Simulation summary

With rVV10, we obtain for 1T-NbSe2 (+2.4% strain applied along the [1-100] axis) a density of states within about 0.2 eV of the Fermi energy of 0.673 states/eV per atom, a Fermi velocity averaged over the Fermi surface of 4.066 10⁵ m/s, an energy relative to the unstrained structure of 4.107 meV atom⁻¹ and a uniaxial tensile stress (negative in compression) of 2.375 GPa. With TM, we obtain for Fe3Co3Pd2 (P4mm, No. 99) (under 12 GPa) a density of states within about 0.2 eV of the Fermi energy of 0.562 states/eV per atom, a spin polarisation of the electronic states near the Fermi level of -49.58 % and a highest spin moment of any atom of 2.849 μB.